{"formula": "amorphous InGaZnO4 generated with a cooling rate of 3 K/ps", "case": "Ga atom (neighbours O at 1.81, 1.85, 1.87 and 1.87 Å; nearest metal Zn at 2.80 Å; 2.29 Å from the defect) at an O vacancy (charge +2; the missing O was bonded to 2 In, 1 Ga and 1 Zn; nearest metals In at 2.0 Å, Zn at 2.1 Å, Ga at 2.3 Å, In at 2.8 Å and In at 2.8 Å)", "xc": "HSE06 ΔSCF on r²SCAN geometries", "remark": "not checked against measurements; a learned potential made the glass; includes a lasting rearrangement of the glass; without the cell's charged background, about 0.2 eV higher per unit of positive charge", "Ga 2p BE shift vs. mean Ga BE of the defect-free film [eV]": 0.01}
{"formula": "a-Ga2O3", "case": "Ga atom (neighbours O at 1.83, 1.87 and 1.91 Å; H at 1.54 Å; nearest metal Ga at 3.10 Å; 1.54 Å from the defect) at interstitial H (charge -1; as H on metal; nearest metals Ga at 1.5 Å, Ga at 1.9 Å, Ga at 2.9 Å, Ga at 3.2 Å and Ga at 3.3 Å)", "xc": "HSE06 ΔSCF on r²SCAN geometries", "remark": "not checked against measurements; a learned potential made the glass; usually not the lowest form at this charge; without the cell's charged background, about 0.2 eV higher per unit of positive charge", "Ga 2p BE shift vs. mean Ga BE of the defect-free film [eV]": -0.17}